Calculated properties

formula & case & functional & remark & frequency below which phonons carry 50% of the heat [THz] & Λ_ph at 50% cumulative κ_ph [nm] \\
\hline
zincblende CSi & lithium at the silicon position (Li_Si), charge state 0, 3 unpaired spins, defect concentration 1e20 cm⁻³, at 300 K in the relaxation time approximation & PBEsol (partly with r2SCAN force constants) + T-matrix and Boltzmann transport & the same calculation in r2SCAN missed its lab check; leaves out scattering by the defect's spin or reorientation; may not be converged in the phonon mesh; the change in the bonds probably reaches beyond the atoms calculated; from a small supercell, whose images affect the defect strongly & 2.8 & 970 \\
2H-AlN & vacancy on Al's site, defect charge -3, conc. 1E20 cm-3, temp. 300 K, relaxation-time approx., w/o free-carrier scattering & r2SCAN + T-matrix and Boltzmann transport & this method missed its lab check on dopants that give free carriers; the defect's scattering is probably a little low; a lower structure may have been missed; this charge state may not be the stable one & 3.1 & 540 \\